- Mn3Ag5 (P2/m): BEEF-vdW magnetic moment 0.0 μB per atom
- CrRuP (Pnma), +1.6% biaxial strain in the (001) plane: HLE16 magnetic moment 0.0 μB per atom
- Os4FeGa5 (P4/mmm), -1.6% biaxial strain in the (110) plane: r²SCAN-L magnetic moment 0.2 μB per atom
- monoclinic La2NiPtO6 (C2/m, No. 12), UUD spin structure: LDA+U magnetic moment 0.1 μB per atom
- tetragonal Zr4Fe2IrRh (P4/mmm, No. 123): r2SCAN magnetic moment 0.3 μB per atom
- monoclinic NiRh7Pd2 (C2, No. 5), (001) plane strained biaxially by +1.6%: PBEsol magnetic moment 0.1 μB per atom
- SrMnTeO6 (P312): PBEsol magnetic moment 0.3 μB per atom
- tetragonal BaFeO2H (P4/mmm, No. 123), UUD spin structure: HSE06 magnetic moment 0.3 μB per atom